We ran r2SCAN meta-GGA on a neutral missing Mg atom in MgO (in the magnesium-rich limit, using a cell of 54 atoms) and found that its defect formation energy is 9.22 eV.
When neutral antisite Si on the Sn sublattice in orthorhombic Si3Ge2Sn (Imm2, No. 44) (vs. pure elements, 30 atoms/cell) is calculated with r2SCAN meta-GGA (remark: doubtful: it includes the strain energy of another functional's geometry), the defect formation energy is -0.14 eV.
We ran SevenNet-0+D3(BJ) (machine-learned potential) on a neutral missing N atom (site 2 of 8) in monoclinic ordered Ge1.5Si1.5N4 (Pm, No. 6) (vs. pure elements, 28 atoms/cell) and found that its defect formation energy is 3.12 eV.
When a neutral missing O atom in tetragonal RuO2 (P42/mnm, No. 136) (in the oxygen-rich limit, using a cell of 24 atoms) is calculated with MACE-MPA-0 (machine-learned potential), the defect formation energy is 3.43 eV.
We ran MACE-MPA-0 (machine-learned potential) on a neutral Ta vacancy in CaTaFe4 (F-43m) (24-atom cell, from the pure elements) and found that its defect formation energy is 0.71 eV.
When neutral antisite W on the Zr sublattice in tetragonal ZrW2 (I41/amd, No. 141) (-2.4% biaxial (001) strain, 24-atom supercell, W-rich conditions) is calculated with LAK (remark: doubtful: it includes the strain energy of another functional's geometry), the defect formation energy is 1.14 eV.
We ran GGA-PBEsol on a neutral missing O atom (site 1 of 4) in monoclinic ordered CdMo0.5W0.5O4 (P2, No. 3) (vs. pure elements, 24 atoms/cell) and found that its defect formation energy is 3.98 eV.
When a neutral missing O atom (site 1 of 3) in orthorhombic Sr3Ir2O7 (Ccce, No. 68) (vs. pure elements, 48 atoms/cell) is calculated with r²SCAN+rVV10 (remark: doubtful: it includes the strain energy of another functional's geometry), the defect formation energy is 4.15 eV.